Calculated properties

Compound; Space group; System; Theory; Remark; Result
amorphous oxide of In and Ga in the atomic ratio 1:2; -; "O atom (neighbours Ga at 1.82 Å (which has 4 O), Ga at 1.94 Å (5 O), Ga at 1.96 Å (5 O); 2.17 Å from the defect) at an O vacancy (charge +2; the missing O was bonded to 2 In and 1 Ga; nearest metals Ga at 2.1 Å, In at 2.2 Å, In at 2.4 Å, Ga at 2.9 Å and Ga at 3.4 Å), broadening of 1 eV, energy axis shifted so the ZnO peak matches experiment"; r2SCAN with half a core hole; "such values missed their lab check; a learned potential made the glass"; "O K-edge onset energy (σ = 0.25 Mb) 533.07 eV; O K-edge XAS centroid (528–548 eV) 539.25 eV; O K-edge XANES peak energy (peak 1 of 3) 536.8 eV; energy position of oxygen K-edge XANES peak 2 of 3 540.9 eV; position of the 3rd of 3 oxygen K-edge X-ray absorption peaks 545.7 eV"
gaseous NbCl5(SMe2); -; name: pentachloro(dimethyl sulfide)niobium; ωB97X-D3(BJ); -; "shortest Nb–Cl bond length (central atom to ligand) 2.252 Å; center-to-ligand d_max(Nb–Cl) 2.329 Å; distance between Nb and S 2.705 Å; narrowest Cl–Nb–Cl angle 89 °; largest chlorine–niobium–chlorine bond angle 164 °; smallest chlorine–niobium–sulfur angle 82 °"
HfZrO4; Pc; Sr on Hf's site, net spin 0 μB at charge 0 and 1 μB at charge -1; DD-r2SCAN; one charge is never the lowest (negative U); "total mass-weighted distortion ΔQ (0/-1) 6.56 amu^½ Å; max. atomic displacement, 0/-1 0.44 Å"
an O vacancy with added H near the interface of amorphous HfO2 on amorphous Al2O3; -; 0.9 Å into the amorphous Al2O3 from interface 1; HSE; "one site in one model; a lower structure may be missing; not checked against measurements"; H binding energy relative to interstitial H 4.6 Å into a-Al2O3, positive if bound, EF at midgap of a-HfO2 0.35 eV
substrate-free 1L 2H-MoS2 with one As adatom; -; -; dielectric-dependent range-separated hybrid r2SCAN; -; "favored charge state with the Fermi energy at the gap centre 0.00 e; most positive stable charge state 1 e; most negative thermodynamically stable charge -1 e"
amorphous LaAlO3; -; reaction La-O + CH3OH → La-OCH3 + H-O of one molecule with one La-O bond, at one 2.45 Å bond picked for a low transition state, with the attacked La bonded to 7 O, and the leaving O to 1 Al and 2 La at angles of 96° and 122° to the bond; r2SCAN on r2SCAN+rVV10 geometries; "the same calculation in r2SCAN+rVV10 missed its lab check on reaction energies; a learned potential made the glass; other bonds change too; the search is unsure in glasses with a metal; the molecule falls apart with no barrier; the attacked bond doesn't fully break; includes a lasting rearrangement of the glass"; ΔE_rxn (vs. free molecule + empty glass, negative = favourable) 0.29 eV
S substituting for Si at the coincidence interface of B20 CoSi(001) with Ru(0001); -; one solute atom per 0.96 nm², matched at 5:15 surface cells, rotated by 11.6°, Ru strained by 2.5% and -1.4%; r²SCAN; "this method missed its lab check; an idealized interface, with no sites tried inside the Ru; r2SCAN probably overstates its magnetism; the host has moments that may be an artifact; the interface was relaxed in a higher electronic state; the conductor would break within itself first"; "Rice-Wang change in cleavage work per impurity atom (negative when embrittling), impurity left on the Ru side of the cleaved interface -1.78 eV; change in ideal work of separation per area, solute remaining on the Ru surface -0.30 J m⁻²"
rutile GeO2; P42/mnm; Rh on Ge's site, net spin 2 μB at charge +1 and 1 μB at charge 0; HSE; such values missed their lab check; emission FWHM at 0 K for electron capture in charge state +1 0.55 eV
Sc/Mo co-substituted Pca2₁ HfO2 (Sc on 6.25% of cation sites, Mo on 3.12% of cation sites); -; no applied stress, one quasirandom Hf29Sc2MoO64 supercell, single-domain homogeneous reversal, Pbcm-mediated, O crossing from one side of the cation planes to the other; r²SCAN; not checked against measurements; "ferroelectric switching barrier 174.9 meV per formula unit; energy of the switched state referenced to the as-built state, dopants staying on the same sites 2.3 meV per formula unit; half the switched polarization along c 70.1 μC cm⁻²"
AlN(10-10), with one NH2 on each top Al and one H on each top N; -; "surface N atom (bonded to 3 H and Al; donating 2 H bonds to F, donating an H bond to N; 0.1 Å above the adsorbate-free surface's top heavy atom) beside intact adsorbed WF6, coverage 1.08 per nm²"; r2SCAN+rVV10; "at best metastable, as a reacted form is lower; a bond of the surface opens"; "minimum bond distance r_min(N–H) 1.02 Å; longest N-H bond distance 1.05 Å; N–Al bond length 1.92 Å; r(H···F) of the shortest donated H-bond 1.89 Å; H···acceptor distance of the hydrogen bond donated to N 1.82 Å"
gaseous Te(SiMe3)2; -; name: bis(trimethylsilyl)tellurium; binary-encounter-Bethe (BEB) theory on G0W0 levels//ωB97X-D3(BJ); this method missed its lab check; σ_max (total electron-impact ionization) 32.9 Å²
the reaction H2* → 2 H* on Co/Si-terminated CoSi(100) precovered with 17.9 H per nm²; -; 1.17 nm² cell; r2SCAN+rVV10//rev-vdW-DF2; "the same calculation in rev-vdW-DF2 missed its lab check on clean surfaces' barriers; getting through the layer probably has a higher barrier; the slab's lower magnetic state isn't used; it binds differently on the clean surface; the top lies below the separated reactants or products"; transition-state destabilisation relative to the clean surface, both energies referenced to the gas (positive = less stable) 0.33 eV